Simulation summary

compound & system & functional & remark & result \\
\hline
loss of one H atom from adsorbed AlH$_3$ to the Mo(110) surface, leaving AlH$_2$* and H* & - & RPBE//rev-vdW-DF2 & - & barrier height from the adsorbed reactant to the transition state 0.42 eV; saddle-point energy with respect to the gaseous reactant -2.29 eV \\
loss of one H atom from adsorbed NH$_2$N to the Ru(10$\bar{1}$5) surface, leaving NHN* and H* & - & rev-vdW-DF2 & this method missed its lab check & barrier height from the adsorbed reactant to the transition state 0.67 eV \\
dissociation of adsorbed H$_2$ into 2 adsorbed H atoms on Rh(111) at an EtCp coverage of 2.5 nm⁻² & supercell area of 1.57 nm² & RPBE//rev-vdW-DF2 & an adsorbed state may be short-lived; it may split as it lands; the reactant is unbound in this method, so this means little & barrier height from the adsorbed reactant to the transition state 0.19 eV \\